r2SCAN meta-GGA predicts that oxygen vacancy in TiN(001)/m-HfO2(010)/TiN(001) stack with 3.7 extra O atoms per nm² (7.0 Å from the electrode's outer plane at interface 2, in the monoclinic HfO2, at a site bonded to 4 Hf, 9.4×10¹³ per cm²) (remark: one site in one model; the defect moves or rebonds away from this site; includes another atom's leaving its site; only metastable here) has a Bader electron transfer from the defect to the electrode of 1.10 and a shortest Hf-Hf distance across the vacancy of 3.44 Å.
LAK gives substitutional Cl at the O site in orthorhombic Hf0.5Zr0.5O2 between TiN(111) electrodes with an excess of 5.6 O per nm² (1.5 Å from the electrode's outer plane at interface 1, at a site bonded to 2 Hf + 3 Ti, 6.3×10¹³ per cm²) (remark: one site in one model) a Bader electron transfer from the defect to the electrode of 0.48 and a Bader charge of the Cl atom of -0.85 e.